Simulation summary

[DFT (r2SCAN)] F-doped Σ7 (321)[-111] symmetric tilt grain boundary in fcc Rh, substitutional at a Rh site 1.4 Å from the GB plane, one solute per 0.81 nm² (remark: this method missed its lab check): segregation energy ΔE_seg from a bulk Rh substitutional site (negative if bound) = -0.86 eV